Simulation summary

Within DFT-HSE06, B on Si's site next to S on C's site in 4H-SiC (P63mc) (4H polytype, charge 0, spin 1/2, on the hexagonal site of C and the hexagonal site of Si, about Cs symmetry, nucleus: C with 4 Si at 1.84 to 1.89 Å, 1.84 Å from the atom with the most spin) (remark: the cell is far too small for this state; sensitive to the k-mesh; rough, as it's sensitive to the k-mesh) is found to have a principal ¹³C hyperfine value (smallest in size) of 37.3 MHz, a principal ¹³C hyperfine value (middle in size) of 38.8 MHz, a principal ¹³C hyperfine value (largest in size) of 39.3 MHz and a core-polarization part of the isotropic ¹³C hyperfine coupling of 2.29 MHz.
Within DFT-HSE06, substitutional selenium (SeC) in cubic diamond (carbon) (charge -1, spin 1/2, about Cs symmetry, nucleus: C with 3 C at 1.51 to 1.52 Å and 1 Se at 1.87 Å, 1.87 Å from the atom with the most spin, the lower in isotropic coupling's size of 2 such) (remark: this charge is never the stable one; probably depends on the cell's size) is found to have a principal ¹³C hyperfine value (smallest in size) of 124 MHz, a principal ¹³C hyperfine value (middle in size) of 124 MHz, a principal ¹³C hyperfine value (largest in size) of 145 MHz and a core-polarization part of the isotropic ¹³C hyperfine coupling of -5.81 MHz.